Computed values

Calculations on InAlP2 (P-4m2) with Cd on 6.25% of the Al sites (6.8×10²⁰ cm⁻³) (ordered alloy, periodic array of neutral dopants, at the undoped r2SCAN lattice, site symmetry -42m) with r²SCAN (remark: not checked against measurements) yield a mean nearest-neighbor distance of Cd of 2.542 Å, a displacement of Cd from the lattice site of 0.00 Å and a mean nearest-neighbor distance of the replaced atom in the undoped host of 2.389 Å.

Calculations on the dissociation of Ru(CH$_{3}$C(CH$_{2}$)CH$_{3}$)Cl(CO)$_{3}$* into RuCl(CO)$_{3}$* and CH$_{3}$C(CH$_{2}$)CH$_{3}$* on Al/Ru-terminated RuAl(110) with RPBE//rev-vdW-DF2 (remark: a ligand is bound by another atom than usual; the barrier may be far too high, as the path may not begin at the reactant's lowest pose) yield an activation barrier from the adsorbed reactant of 0.87 eV.

With r²SCAN, we obtain for an O atom (bonded to 1 In and 3 Zn; 3.39 Å from the defect) at an O vacancy with one H 3.4 Å away (charge -1; as H on metal; the missing O was bonded to 1 Ga and 2 Zn; the metals nearest to the vacant site are Zn at 1.6 Å, Zn at 1.7 Å, Zn at 2.1 Å, Zn at 2.2 Å and Zn at 3.3 Å) in a-InGaZnO (In:Ga:Zn = 1:1:4) (remark: not checked against measurements; a learned potential made the glass; it may ionize in a larger cell; metals trap two of the electrons, and in HSE06 such forms are almost never as stable as charge +1; includes a lasting rearrangement of the glass; without the cell's charged background, about 0.2 eV higher per unit of positive charge; with the core hole its sign may differ) an initial-state O 1s binding-energy shift (relative to its element's mean in the defect-free film) of -0.02 eV and an initial-state O 1s binding-energy shift (relative to the same atom without the defect) of -0.13 eV.

Calculations on the reaction Al(CH3CH(CH2)CH3)3* → Al(CH3CH(CH2)CH3)2* + CH3CH(CH2)CH3* on Al/Sc-terminated Al3Sc(111) precovered with 2.0 (MeCp) per nm² (2.03 nm² cell) with optB88-vdW//rev-vdW-DF2 (remark: the same calculation in rev-vdW-DF2 missed its lab check on clean surfaces' barriers; the surface itself rearranges; any barrier to entering the layer is left out) yield an energy of the transition state relative to the gas-phase reactant of -1.27 eV.

With optB88-vdW//rev-vdW-DF2, we obtain for CHCHCHCHCCHCH adsorbed on Ni/Si-terminated NiSi(010) (axes b < a < c) (remark: the same calculation in rev-vdW-DF2 missed its lab check) a formation energy (against CH4(g) and H2(g)) of 6.68 eV.

With DD-r2SCAN, we obtain for the H$_{i}$-Cl$_{C}$ complex in 4H-carborundum (h configuration on the C sublattice, M(q = 0) = 0 μ_B, M(q = -1) = 1 μ_B) (remark: a lower electronic state was found; depends on the cell's size; such values missed their lab check) an emission width at 0 K (hole capture at charge -1) of 0.40 eV.

Calculations on the reaction Ru(cymene)* + O* → Ru* + cyclo[C(CH(CH3)2)CHCHC(CH3)(O)CHCH]* on Ru(10-15) (cymene: p-cymene) with harmonic transition-state theory on optB88-vdW//rev-vdW-DF2 (remark: the same calculation in rev-vdW-DF2 missed its lab check on barriers; an adsorbate's ring lies on the surface, and has nearly left its metal; only an estimate, as no saddle converged) yield a log10 of the forward rate constant in s⁻¹ (200 °C, per site at unit coverages) of -18.5, a log10 of the forward rate constant in s⁻¹ (300 °C, per site at unit coverages) of -13.1 and a log10 of the forward rate constant in s⁻¹ (400 °C, per site at unit coverages) of -9.3.

With ωB97M-V/SMD//B3LYP-D4, we obtain for the reaction of Hf(OH)$_{3}$-NHHf(OH)$_{3}$ (a model cluster for the oxidized hafnium nitride surface) with H$_{2}$O$_{2}$ in water that breaks the Hf–N bond without O–O cleavage (3 additional explicit water molecules, 1 M etchant, pathway in which the metal first binds the incoming group) (remark: this method missed its lab check; the change with temperature is unreliable; the metal has fewer neighbors than in many solids, so may react far more easily than its film; the metal may hold too few waters; ωB97M-V's barriers on metals are below measured ones; forms with a further bridge, which can be much lower, were left out) a Gibbs energy barrier at 80 °C (largest rise from the reactants or any minimum reached first) of 68.9 kJ/mol and a log10 of the Eyring rate per bond in s⁻¹ (80 °C, 1 mol/L of etchant) of 2.7.

With HSE06-D3(BJ)//r2SCAN+rVV10, we obtain for the reaction O-ZnCl* + H2O → O-Zn(OH)* + HCl (co-reactant's ligand exchange; following O-H* + ZnCl2 → O-ZnCl* + HCl; the grafted Zn is bonded to one O and one OH of the surface) on α-cristobalite SiO$_{2}$(101) surface with 4.9 single silanol groups/nm² (cell area 1.63 nm²) (remark: r2SCAN+rVV10 missed its lab check on barriers) an activation barrier (from the adsorbed state) of 1.55 eV, a transition-state energy (relative to the separated reactants) of 0.57 eV, a reverse barrier (from the adsorbed products) of 0.08 eV and an overall barrier (largest rise from any state to a later one, desorption included) of 1.92 eV.

With HSE06, we obtain for the Zr$_{Al}$-O$_{N}$ complex in wurtzite aluminium nitride (charge +1, spin 1/2, about Cs symmetry, nucleus: Al with 4 N at 1.87 to 1.90 Å, 3.3 Å from the atom with the most spin) (remark: the isotropic part lacks core polarization) an isotropic ²⁷Al hyperfine coupling a of 19.3 MHz and an axial ²⁷Al hyperfine coupling b (A∥ = a + 2b) of 1.49 MHz.

Calculations on an O atom (neighbours Zn at 1.99 Å (which has 4 O), In at 2.15 Å (5 O), In at 2.15 Å (5 O), In at 2.17 Å (6 O); 2.56 Å from the defect) at an O vacancy (charge 0; the missing O was bonded to 4 In; nearest metals In at 1.8 Å, In at 2.1 Å, In at 2.4 Å, In at 2.6 Å and In at 3.8 Å) in a-InGaZnO (In:Ga:Zn = 3:1:1) with r2SCAN ΔSCF (remark: not checked against measurements; a learned potential made the glass) yield a core-level O 1s binding-energy shift (relative to its element's mean in the defect-free film) of 0.11 eV.

Calculations on solid Ga2(NHtBu)2(NMe2)4 (hypothetical molecular crystal, P21/c, primitive cell containing 2 f.u., structure prototype: the Al analog) with rev-vdW-DF2 yield a density of 1.363 g/cm³ and a lattice constant along the unique axis of 15.581 Å.